Computed values

Within DFT-LDA, a substitutional germanium impurity at the tin site in SnGaMg6 (P4/mmm, No. 123) (site fraction 1/8) (remark: doubtful: it includes the strain energy of another functional's geometry) is found to have a ΔE_sub of 0.18 eV.
The (001) surface of TiNi4P2 (P42/mnm) (7.0 Å film) was studied in r2SCAN meta-GGA, where its surface formation energy equals 2.09 J/m^2.
Ta3AsP2 (P-6m2, No. 187) was studied in r2SCAN meta-GGA, where its enthalpy of formation equals -0.89 eV/atom.
Within r2SCAN meta-GGA, W2VGeSi5 (Fmm2, No. 42) is found to have a density of states N(E) averaged over approximately E_F ± 0.2 eV of 0.308 states/eV per atom.